Calculations on rock-salt MgS [Fm-3m] with PET-OMat-S (machine-learned potential) yield an energy difference ΔE with respect to the P42/mnm phase of -30.18 meV atom⁻¹.